Calculated properties

- W2RuSe4 (P-1): PBEsol frequency of the lowest Γ-point optical mode (negative values denote imaginary frequencies) 84.16 1/cm
- WNi2 (P6/mmm), neutral antisite W on the Ni sublattice, simulation box of 36 atoms: HISS (remark: doubtful) electronic density of states near the Fermi level (within about 0.4 eV) 0.525 states/eV per atom
- InAuZrTe3, (010) film, about 8 Å thick (on the ordered crystal's own axes), with Hg for the outermost In: PBEsol work function Φ 5.19 eV
- In8P3AsSb4 (Pm), neutral In vacancy (site 3 of 8), 32-atom cell, from the pure elements: LDA (remark: doubtful: it includes the strain energy of another functional's geometry) formation energy E_f 2.97 eV
- HfTi3VN5 (Cm): PBEsol+DMFT highest long-lived on-site d-electron moment in the paramagnetic (PM) phase 0.816 μB, maximum instantaneous local moment of a d shell 1.952 μB
- Ni2AuIn2 (P4/mbm), Zn at the In position, 1 out of 12: TM electronic density of states near the Fermi level (within about 0.4 eV) 0.541 states/eV per atom
- RuI3 (P-31m): r²SCAN electronic density of states near the Fermi level (within about 0.2 eV) 0.812 states/eV per atom, electron spin polarization in an energy window around EF -75.79 %, maximum local spin moment 0.638 μB
- InSe3 (P1), two-dimensional structure, number of layers: 1: PBEsol+D3(BJ) (remark: doubtful) electron affinity χ 4.17 eV